Al_4 on single-layer MoTe2, lowest form found, unreacted with the surface by r2SCAN+rVV10 in VASP (remark: this method missed its lab check) => binding energy per atom against free atoms (positive if bound) 2.15 eV